Calculated properties

Compound	Symmetry	Case	Method	Remark	Result
the aqueous cleavage of the Zn-O bond of Zn(OH)(H2O)2-OIn(OH)2(H2O) (a cluster model of an oxide of In, Ga, Zn or Sn, such as IGZO or ITO) by HF2⁻	-	3 further explicit waters, etchant at 1 mol/L, a path on which the metal first binds the new group	PBE0-D3(BJ)/SMD//B3LYP-D4	this method missed its lab check; includes the metal's uptake of water; the metal may hold too few waters; forms with a further bridge, which can be much lower, were left out	relative free energy of the product complex (PC) at 25 °C, with the sum of the isolated reactants set to zero -5.8 kJ mol⁻¹
SiO2/Si(110) interface (model 2)	-	Si dangling bond (backed by three Si, a centre of the Pb family) near the interface, 1.2 Å into the Si from interface 1, Fermi level at the VBM of Si, against H2 molecules	DFT (r2SCAN)	one site in one model; not checked against measurements	defect formation energy at charge +1, measured from the H-passivated configuration of the site 1.14 eV; defect formation energy at charge 0, measured from the H-passivated configuration of the site 1.03 eV; defect formation energy at charge -1, measured from the H-passivated configuration of the site 1.79 eV
gaseous ReBr5⁺	-	doublet, cation of: rhenium pentabromide	ωB97X-D3(BJ)	-	zero-point energy EZP 0.135 eV; lowest harmonic frequency 21 1/cm; highest harmonic vibrational frequency 349 1/cm
a single Au adatom on monolayer 1T-HfS2	-	unreacted with the surface	HSE06+D3(BJ)//r2SCAN+rVV10	the same calculation in r2SCAN+rVV10 missed its lab check; rests on an intact structure that is metastable against reacting with the surface; the program warned about an electronic state	atomic binding energy to the surface, referenced to the atom in vacuum (positive if bound) 1.05 eV
beta-Si3N4	-	Cr_Si, charge -1, spin 3/2, about Cs symmetry, nucleus: Si with 4 N at 1.66 to 1.74 Å, 2.97 Å from the atom with the most spin, mean of 2 alike	hybrid DFT (HSE06)	-	atomic spin population (Voronoi partitioning) 0.020 electrons; PAW-sphere s spin population of the atom 0.002 electrons; site-projected net spin of p character (PAW sphere) 0.005 electrons; d-projected spin magnetization within the atom's PAW sphere 0.006 electrons
low-density amorphous InGaZnO4 (5.24 g/cm³)	-	Ga atom (bonded to 4 O; 3.08 Å from the defect) at an O vacancy holding one H (charge +1; as H on metal; the missing O was bonded to 1 In and 2 Zn; nearest metals Zn at 1.8 Å, In at 2.2 Å, Zn at 2.9 Å, Ga at 3.1 Å and Ga at 3.2 Å)	LAK on r2SCAN geometries	such values missed their lab check; a learned potential made the glass	nuclear quadrupole coupling constant C_Q of ⁷¹Ga 13.1 MHz
A15 Nb3Os	Pm-3n, cubic	r2SCAN structure	r2SCAN with spin–orbit coupling	-	Fermi velocity averaged over the Fermi surface 4.83 ×10⁵ m/s
overall reaction Mo(CH2CHCHCH2)3(g) + 12 O2(g) → Mo(s) + 12 CO2(g) + 9 H2(g)	-	-	RPBE//rev-vdW-DF2	this method missed its lab check, putting depositions too far uphill	reaction energy without zero-point or thermal corrections -48.32 eV; Gibbs free energy of reaction at 200 °C and 1 bar partial pressure of each gas -53.98 eV; Gibbs free energy of reaction at 300 °C and 1 bar partial pressure of each gas -54.90 eV; Gibbs free energy of reaction at 400 °C and 1 bar partial pressure of each gas -55.85 eV
BaTiO3 in its perovskite form	-	(001) film clamped to the lattice of SrRuO3, space group P4mm	HSE06 on r2SCAN+rVV10 geometries	not checked against measurements	theoretical VBM–CBM gap 3.4 eV
reaction Ni(acac)* → Ni* + acac* on Al/Ni-terminated NiAl(110)	-	acac: acetylacetonate	r2SCAN+rVV10//rev-vdW-DF2	the same calculation in rev-vdW-DF2 missed its lab check	activation barrier relative to the adsorbed reactant 1.03 eV
fcc Ir(111) / 4 atomic planes of fcc Rh(111) / fcc Ir(111) junction	-	listed from the bottom up, strained by up to 0.8%, close-packed rows parallel, the two leads aligned	r2SCAN + Landauer transport	this method missed its lab check on sharp joins of pure metals; an idealized interface	RA 0.0557 fΩ m²; mean electron reflection probability 9.59 %; area-normalised Landauer conductance, G/A 1.721 ×10¹⁵ S/m²
antipolar o-Hf0.5Zr0.5O2 (Pbca) doped with 6.25 cat.% Nb and with N on 3.12% of the anion sites	-	stress-free, one quasi-random Hf15Zr15Nb2O62N2 cell	r2SCAN+rVV10	-	V/N_cation 33.15 Å3